Simulation summary

According to r2SCAN-D4//ωB97X-D3(BJ), the gas-phase dissociative ionization e⁻ + B(OEt)3 → B(OEt)2 + OEt⁺ (rearranged) + 2 e⁻ (remark: not checked against measurements) has a thermodynamic energy threshold E_thr at 0 K of 11.83 eV.
According to ωB97M-V//ωB97X-D3(BJ), the dissociative attachment of a free electron to ReO(NH2) (gas phase, products Re(NH2)⁻ and O) (remark: not checked against measurements; a structure keeps a stray imaginary mode) has a thermodynamic energy threshold E_thr at 0 K of 5.94 eV.
At the ωB97M-V//ωB97X-D3(BJ) level, the gas-phase dissociative ionization e⁻ + Ga(allyl)2 → Ga(allyl)⁺ + allyl + 2 e⁻ (remark: not checked against measurements) shows a thermodynamic energy threshold E_thr at 0 K of 7.80 eV.
At the PBE0-D3(BJ)//ωB97X-D3(BJ) level, gas-phase NH2⁺ formation via e⁻ + Bi(NH2)2 → Bi(NH2) + NH2⁺ + 2e⁻ (remark: not checked against measurements) shows a thermodynamic energy threshold E_thr at 0 K of 13.02 eV.
At the B2GP-PLYP-D3(BJ)//ωB97X-D3(BJ) level, BBr2BBr⁺ formation from gas-phase B2Br4 (e⁻ + B2Br4 → BBr2BBr⁺ + Br + 2e⁻) (parent molecule: diboron tetrabromide) (remark: not checked against measurements) shows a thermodynamic energy threshold E_thr at 0 K of 11.28 eV.
At the PBE0-D3(BJ)//ωB97X-D3(BJ) level, the gas-phase electron-impact dissociative ionization e + RuO2(OH) → RuO2⁺ + OH + 2e (remark: not checked against measurements) shows a thermodynamic energy threshold E_thr at 0 K of 13.15 eV.
At the ωB97M-V//ωB97X-D3(BJ) level, the gas-phase dissociative ionization e⁻ + ZrCl3(Me-amd) → ZrCl2(Me-amd)⁺ + Cl + 2 e⁻ (Me-amd: N,N'-dimethylacetamidinato) (remark: not checked against measurements) shows a thermodynamic energy threshold E_thr at 0 K of 10.62 eV.
According to B2GP-PLYP-D3(BJ)//ωB97X-D3(BJ), the gas-phase dissociative electron attachment e⁻ + CoCl → Co⁻ + Cl (remark: not checked against measurements; the double hybrid and the other functionals disagree; spin-contaminated; an electronic state is unsure) has a thermodynamic energy threshold E_thr at 0 K of 2.37 eV.